DFT results

Formula, Space group, Method, N(EF) [per eV per atom]
SnSbAs, No. 44, r2SCAN+rVV10, 0.29
TiTa₂P, No. 63, r2SCAN, 0.48
In₇Sn₄Bi, No. 12, r2SCAN, 0.46
Y₂Ni₃Ga₆, No. 189, r2SCAN, 0.50